Computed values

1. tetragonal La2Cu4Zn3In (P-4m2), neutral Cu vacancy (site 2 of 3), 30-atom cell, from the pure elements: BEEF-vdW (remark: doubtful: it includes the strain energy of another functional's geometry) formation energy 0.24 eV
2. orthorhombic RbO4Br (Pnma), neutral interstitial H, 48-atom cell, from the pure elements: DFT-PBEsol formation energy -0.56 eV
3. tetragonal Mg3TaIr4 (P4/mmm), neutral Ta vacancy, 32-atom cell, from the pure elements: OFR2 (remark: doubtful: it includes the strain energy of another functional's geometry) formation energy 5.77 eV
4. trigonal Ag2Cu3In (P3m1), neutral Cu vacancy (site 3 of 6), 48-atom cell, from the pure elements: r2SCAN+D3(BJ) formation energy 0.68 eV